Computed values

We ran HSE06 on a defect pair of a N substitutional on O and a Si substitutional on Hf in monoclinic hafnium dioxide [P2$_{1}$/c] (charge state 0, total spin 1/2, O site with CN = 4 (avg. O–Hf 2.20 Å), point group ≈ C1) (remark: this charge is never the stable one) and found that its N↑ − N↓ summed over all Hf atoms is 0.01 electrons, its N↑ − N↓ summed over all N atoms is 0.77 electrons, its N↑ − N↓ summed over all O atoms is 0.22 electrons and its N↑ − N↓ summed over all Si atoms is 0.00 electrons.